Computed values

C$_{10}$H$_8$N$_2$O$_2$S in P$\bar{1}$ by HSE06+D3(BJ) => effective mass of electrons 2.28 m_e